First-principles data

DFT (LDA) run on trigonal SnVSe4 in P-3m1, +0.75% biaxial strain parallel to (0001) finished: calculated electronic band gap = 0.00 eV